Q: What does SevenNet-0 (machine-learned potential) give for C$_3$Ta$_2$Ti$_4$ in P3m1?
A: The average volume per atom is 13.4 A^3/atom.

Q: What does HSE06 give for GeLa$_2$Ru in Amm2 (remark: without LO-TO splitting)?
A: The maximum zone-center phonon frequency (no LO-TO splitting) is 184 cm^-1.

Task: estimate the HSE06 result for FrCs4HBr4 in I4/m (+3% uniaxial strain along [100]).
Answer: lattice constant c 7.237 Å, D$_{calc}$ 3.696 g/cm³, ⟨d$_{NN}$⟩ 3.527 Å, smallest first-neighbour distance of cesium 3.409 Å, distance from cesium to the furthest atom in its first coordination sphere 3.877 Å and average Poisson strain -0.683 %

Task: estimate the PBEsol result for Mg2ZrN2 in P-3m1.
Answer: formation energy -1.14 eV per atom

Q: What does BEEF-vdW give for SrZnCu2As2 in P-3m1?
A: The formation energy is -0.39 eV per atom.

Task: estimate the optB88-vdW result for I$_6$NaRb$_2$Rh in P$\bar{3}$m1.
Answer: direction-averaged hole mass m$_h$ (harmonic mean) 0.997 mₑ

Q: What does rVV10 give for Bi2S2Se in R-3m (+0.8% uniaxial strain along [1-100])?
A: The average volume per atom is 28.0 A^3/atom.

Task: estimate the r2SCAN result for LaTe2 in P21/c.
Answer: mean first-shell distance ⟨R⟩ for the Te site 3.289 Å

Q: What does rVV10 give for Hf$_2$SSe$_5$Ti in Cm (remark: without LO-TO splitting)?
A: The maximum zone-center phonon frequency (no LO-TO splitting) is 282 cm^-1.

Task: estimate the SevenNet-l3i5 (machine-learned potential) result for Heusler AlCo$_2$Ti (+1% axial strain in the [110] direction).
Answer: average volume per atom 12.5 A^3/atom

Q: What does HSE06 give for BiTl$_4$ in P$\bar{3}$m1?
A: The electronic DOS in a window of about ±0.2 eV centered on the Fermi energy is 0.400 states/eV per atom.

Q: What does PBEsol give for Al7As5Sb2 in R3m (at 1.5 GPa)?
A: The lowest optical phonon frequency at Γ (imaginary shown as negative) is 33.19 cm^-1.

Q: What does HSE06 give for AsC$_2$Hf$_4$Te in P$\bar{6}$m2?
A: The average volume per atom is 16.6 A^3/atom.

Task: estimate the r2SCAN result for L12 GeNi$_3$ ((111) in-plane biaxial strain of -4.5%) (remark: doubtful: the average over energy may be far from the value at the Fermi level itself, and can even change the other way).
Answer: electronic DOS in a window of about ±0.2 eV centered on the Fermi energy 0.522 states/eV per atom

Q: What does HSE06 give for RuAl2 in Fddd (-0.75% uniaxial strain along [010])?
A: The calculated direct band gap is 1.745 eV, the total energy per atom referenced to zero strain is 0.796 meV/atom and the longitudinal stress in uniaxial tension (+) or compression (−) is -2.511 GPa.

Task: estimate the HSE06 result for ordered Mg$_{0.75}$Hg$_{0.25}$Te in P$\bar{4}$3m (at 4 GPa).
Answer: calculated E$_g$ 2.14 eV